When monoclinic In3N6Sc2Y(100) surface [C2/m, #12] (20.9 Å film) is calculated with PBE, the conduction band minimum below the vacuum level is 2.94 eV. When orthorhombic Mo2W(010) surface [Fmmm, #69] (8.9 Å film) is calculated with r²SCAN, the calculated E_gap is 0.00 eV. We ran PBE+D3(BJ) on a neutral vacant Te site (next to 3 Mo) in trigonal MoS2Te2W [P3m1, #156] (24-atom cell) (remark: doubtful) and found that its net spin magnetisation per cell is 0.125 μB and its largest local spin magnetic moment μ_spin is 0.040 μB. We ran LDA on monoclinic NiPtRu2(010) surface [Cm, #8] (5.3 Å film) and found that its calculated E_gap is 0.00 eV.